Pd3Au2In3 intermetallic [P63/mcm]; r2SCAN; spectral width of the hyperbolic regime: 0.00 eV; average imaginary part of the interband relative permittivity (800–2500 nm): 41
BaLa2CuS5 [I4/mcm]; HSE06; largest absolute integrated magnetization in any Cu atomic sphere: 0.31 μ_B; largest absolute integrated magnetization in any S atomic sphere: 0.10 μ_B
RbMgMoCl6 [P312]; r2SCAN+U+rVV10; energy separation between the spin-up and spin-down valence band maxima: 1.01 eV; spin splitting between the conduction band edges: 0.37 eV
Sr2CoRu3Si4 (strontium cobalt ruthenium silicide) [P-4m2]; r2SCAN; imaginary part of the interband dielectric function at 0.5 eV: 24; imaginary part of the interband dielectric function at 0.75 eV: 29; imaginary part of the interband dielectric function at 1 eV: 23; imaginary part of the interband dielectric function at 1.25 eV: 18; imaginary part of the interband dielectric function at 1.5 eV: 14; imaginary part of the interband dielectric function at 2 eV: 12
BiAuO2 (bismuth gold oxide) [R-3m]; r2SCAN; calculated direct gap E_g^dir: 2.02 eV; calculated band gap with SOC: 0.38 eV
TiCoPt2 [I4/mmm]; r2SCAN; Ti magnetic moment: -0.23 μ_B; Co magnetic moment: 1.95 μ_B; Pt magnetic moment: 0.13 μ_B
Y6Ru2Ga intermetallic [Immm]; r2SCAN; reflectance at 450 nm: 57 %; reflectance at 550 nm: 55 %; reflectance at 633 nm: 56 %; reflectance at 650 nm: 57 %
CaYNi2In4 intermetallic [Amm2]; r2SCAN; Y 4d orbital occupancy per atom: 2.1; centroid of the occupied Y 4d PDOS (E_F = 0): -2.23 eV; Ni 3d orbital occupancy per atom: 8.9; centroid of the occupied Ni 3d PDOS (E_F = 0): -1.62 eV; In 5s orbital occupancy per atom: 1.2; centroid of the occupied In 5s PDOS (E_F = 0): -5.86 eV